Calculated properties

TM run on Mg₄La₄BiSb₃O₂ [Amm2] (remark: doubtful: it includes the strain energy of another functional's geometry) finished: Mg₂La₂Sb₂O–Mg₂La₂Bi₂O mixing energy (I4/mmm endmembers as reference) = 1.428 meV per atom